LAK on r²SCAN geometries gives InP (F-43m) with Si on 3.12% of the In sites (6.1×10²⁰ cm⁻³) (periodic array of neutral dopants, at the undoped r2SCAN+rVV10 lattice, no spin-orbit coupling) (remark: not checked against measurements) an energy shift of the top of the valence band on doping, with the cores of the host atoms lined up of -0.056 eV, a fraction of spectral weight preserved at the valence band edge of 96 %, a proportion of the VBM wavefunction residing on Si of 0.3 %, a doping-induced conduction band edge shift (aligned at the host cores) of -0.152 eV, a spectral weight retained by the conduction band edge of 87 % and a Si contribution to the conduction band minimum of 3.7 %.

BEEF-vdW on rescaled rev-vdW-DF2 geometries gives O migration at Ru(0001) (toward the bulk) (1.7 O/nm², most stable site at depth ≤ 2.15 Å → most stable site at 2.15–4.3 Å depth) a zero-point-exclusive overall barrier height of 2.50 eV.

PBEsol ΔSCF on r²SCAN+rVV10 geometries predicts that a Cl atom (in Cl2MoO; bonded to Mo) of the adsorbed product of the step O-MoOCl3* + H → O-MoOCl2* + HCl (earlier: MoOCl4 binds at O-H and loses Cl as HCl) on α-cristobalite SiO2(101) with 4.9 single silanols per nm² (coverage 0.61 per nm²) (remark: its lab check passed, but had no case like this; the product may have lower forms) has a Cl 2p3/2 core-level binding energy (CLBE, from the surface's pre-adsorption vacuum level, aligned to one measured peak) of 204.41 eV.

transition-state theory on optB88-vdW//r²SCAN+rVV10 predicts that the reaction Ru(EtCp)2 → Ru(EtCp)* + EtCp* (Ru(EtCp)2 = bis(ethylcyclopentadienyl)ruthenium) at a full inhibitor layer of acetic acid (bound by AcOH → C2H3O* + O* + ½ H2; 3.9 per nm²) on clean (110) surface of molybdenum (10 Pa gas pressure, 1.54 nm² cell) (remark: not checked against measurements; a product has no bond to the surface, and might desorb; from a constrained structure, not a true saddle; its electronic state is in doubt; the product can fall back, so it assumes a further step that takes 1 s; the top may be a constrained point on the way into the layer; with estimated vibrations) has a lg(r_net / s⁻¹) per site, competing pathways excluded, T = 150 °C of -16.4, a lg(r_net / s⁻¹) per site, competing pathways excluded, T = 250 °C of -13.6 and a lg(r_net / s⁻¹) per site, competing pathways excluded, T = 350 °C of -13.1.

RPA+rSE@PBEsol//r²SCAN+rVV10 predicts that HCl adsorbed on amorphous InGaZnO4 with 6.9 OH per nm² (coverage 0.86 per nm², intact) (remark: not checked against measurements; one small patch, and a learned potential made the glass; the surface is metastable, as it has a lower form; at best metastable, as a reacted form is lower in r2SCAN+rVV10) has an electronic adsorption energy ΔE_ads, exothermic negative of -0.27 eV.

DFT-HSE06 gives YMgAl in #189 (r²SCAN geometry) a (ρ₀λ)_a, constant mean free path of 113 ×10⁻¹⁶ Ω m², a product of bulk resistivity and electron mean free path for current along c, with constant mean free path of 41.7 ×10⁻¹⁶ Ω m² and a ratio λ/⟨σ⟩ of mean free path to direction-averaged conductivity (constant λ) of 71.9 ×10⁻¹⁶ Ω m².

DFT-r2SCAN predicts that interstitial H at the Σ5 (310)[001] symmetric tilt grain boundary in fluorite CoSi2 (GB solute coverage = 1.12 atoms nm⁻²) (remark: not checked against measurements; a lower structure may exist) has a segregation energy at the most favourable site relative to the corresponding bulk CoSi2 site, negative if bound of -0.84 eV.

optB86b-vdW gives a 3-layer stack of BN in Ab Ca Ac stacking (bottom-up stacking notation, uppercase anions) (remark: not checked against measurements) a VBM relative to the vacuum level above of -6.007 eV and a CBM vs. vacuum (top surface) of -1.658 eV.

DFT-r2SCAN predicts that Cl solute atom at the Σ3 (112) symmetric tilt grain boundary about [1-10] in fcc Rh (areal solute density 1/0.71 nm⁻²) (remark: not checked against measurements) has a solute energy at the fracture surface, left in place after cleavage, relative to substitutional solution in bulk Rh (negative = segregates) of -3.75 eV.

r²SCAN+rVV10 predicts that a free-standing HfO2 slab (parent phase: monoclinic P21/c, orientation: (001), cation layers: 8) (per face and per 26 Å² cell: 2 O exchanged, each for 2 F) (remark: not checked against measurements) has an interlayer spacing between cation layers 1 and 2 (numbered from the surface, averaged over both faces) of 2.627 Å, an interlayer spacing between cation layers 2 and 3 (numbered from the surface, averaged over both faces) of 2.589 Å, an interlayer spacing between cation layers 3 and 4 (numbered from the surface, averaged over both faces) of 2.590 Å and an interlayer spacing between cation layers 4 and 5 (numbered from the surface, averaged over both faces) of 2.590 Å.

RPBE predicts that Heusler Pd2ScAl in #225 (remark: the lattice has imaginary phonons at 295 K in one or more functionals) has an a-axis lattice constant of 6.4423 Å.

DFT-r2SCAN gives tin on an indium site at an I2-type (0001) stacking fault in InN in #186 (q = +1) (remark: not checked against measurements) a dopant segregation energy at the site closest to the fault plane, taken from the side of the polar fault with the lower dopant energy, negative values meaning segregation is favored of 0.112 eV and a dopant segregation energy at the most favorable site near the fault, taken from the side of the polar fault with the lower dopant energy, negative values meaning segregation is favored of -0.002 eV.

optB88-vdW//rev-vdW-DF2 predicts that the elementary step SiCl2I2* + * → SiCl2I* + I* on C54-TiSi2(111) with Si termination (remark: not checked against measurements) has a reaction energy E_rxn, non-interacting separate adsorbates of -1.12 eV.

ωB97M-V/SMD//B3LYP-D4 predicts that the second transition state in the aqueous cleavage of the Zn-O bond of Zn(OH)(H2O)2-OSn(OH)3 (a cluster model of an oxide of In, Ga, Zn or Sn, such as IGZO or ITO) by HCl (3 further explicit waters, etchant at 1 mol/L, its parts already together, a path on which the metal first binds the new group; at this point: Zn-O breaks) has an IAO charge on the central Zn atom of 1.53 e and an IAO atomic charge on the departing O atom of -0.94 e.

DD-PBE0 on HSE06 geometries gives the point defect Mo_Si in Si (charge -1, spin 1/2, about D2d symmetry, nucleus: Si with 4 Si at 2.35 to 2.36 Å, 5.94 Å from the atom with the most spin, mean of 4 alike) (remark: the isotropic part lacks core polarization) a ²⁹Si isotropic hyperfine coupling constant of -1.66 MHz and an anisotropic ²⁹Si hyperfine constant b (A∥ = a + 2b) of -0.41 MHz.

HSE06 ΔSCF on r²SCAN geometries gives an In atom (neighbours O at 2.11, 2.14, 2.14, 2.16 and 2.43 Å; H at 1.89 Å; nearest metal In at 3.23 Å; 1.89 Å from the defect) at interstitial H (charge -1; as H on metal; nearest metals In at 1.9 Å, In at 1.9 Å, In at 2.6 Å, In at 2.6 Å and In at 3.8 Å) in amorphous-phase In2O3 (remark: not checked against measurements; a learned potential made the glass; usually not the lowest form at this charge; without the cell's charged background, about 0.2 eV higher per unit of positive charge) a core-electron binding energy shift ΔCEBE of In 3d from the In mean in the defect-free film of -0.29 eV.